First-principles data

## α-cristobalite SiO<sub>2</sub>(101) with a single-silanol density of 4.9 nm⁻², band of the bend of OH bonded to Si (mixed with the Si-O stretch of OH bonded to Si; motion of the slab's own bonds; the higher in wavenumber of 2 such; one mode per cell) at the reacting site before the step O-SiMe3* + AlMe2(OiPr) → O-AlMe(OiPr)* + SiMe4 (earlier: SiMe3(NMe2) binds at O-H and loses NMe2 as HNMe2), 1.6 nm² cell
GGA-PBEsol results
remark: not checked against measurements; rough, from few k-points
in-plane infrared intensity I<sub>x</sub> + I<sub>y</sub> per cell: 81 km/mol